First-principles data

Formula  Case  Functional  Remark  Result
solid Cu4(C3F5O2)4 (C3F5O2 has SMILES O=C([O-])C(F)(F)C(F)(F)F)  molecular solid, space group P-1, 2 f.u. per primitive cell, ordered approximation to the disordered crystal  r²SCAN-D4//rev-vdW-DF2  the same calculation in rev-vdW-DF2 missed its lab check on differences between like compounds; melting and decomposition are ignored; this method overstates metal-organics' vapor pressures, on average over tenfold; the crystal's bond lengths may be wrong, to judge by measurements; a very soft mode may overstate the entropy and pressure  log10 of the vapor pressure in Pa at 200 °C 1.0
solid Al2Mg(acac)4(OiPr)4  molecular crystal, space group Ccce, 2 formula units per primitive cell  r²SCAN-D4//rev-vdW-DF2  the same calculation in rev-vdW-DF2 missed its lab check on differences between like compounds; melting and decomposition are ignored; this method overstates metal-organics' vapor pressures, on average over tenfold  log10 of the vapor pressure in Pa at 25 °C -8.1; log10 of the vapor pressure in Pa at 200 °C 2.6; log10 of the vapor pressure in Pa at 250 °C 4.4; log10 of the vapor pressure in Pa at 300 °C 5.8; T_sub at a vapor pressure of 1 Torr 460 K
solid Os2(C5Me5)2H4  P2/c phase, molecular solid, 2 formula units in each primitive cell  PBE0-D4//rev-vdW-DF2  the same calculation in rev-vdW-DF2 missed its lab check on differences between like compounds; melting and decomposition are ignored; this method overstates metal-organics' vapor pressures, on average over tenfold; a very soft mode may overstate the entropy and pressure  log10 of the vapor pressure in Pa at 25 °C -5.1; log10 of the vapor pressure in Pa at 125 °C 0.7; log10 of the vapor pressure in Pa at 175 °C 2.7; log10 of the vapor pressure in Pa at 225 °C 4.2; T_sub at a vapor pressure of 1 Torr 433 K
solid C15H30N3O6Sb (SMILES CCN(CC)C(=O)[O][Sb]([O]C(=O)N(CC)CC)[O]C(=O)N(CC)CC)  R-3 phase, molecular solid, 2 formula units in each primitive cell  PBE0-D4//rev-vdW-DF2  the same calculation in rev-vdW-DF2 missed its lab check on differences between like compounds; melting and decomposition are ignored  log10 of the vapor pressure in Pa at 25 °C -5.1; log10 of the vapor pressure in Pa at 150 °C 2.9; log10 of the vapor pressure in Pa at 200 °C 4.9; log10 of the vapor pressure in Pa at 250 °C 6.5; T_sub at a vapor pressure of 1 Torr 407 K